DFT results

At the LAK level, hexagonal tungsten carbide (+3% uniaxial strain along [11-20]) shows a density of states within about 0.2 eV of the Fermi energy of 0.123 states/eV per atom.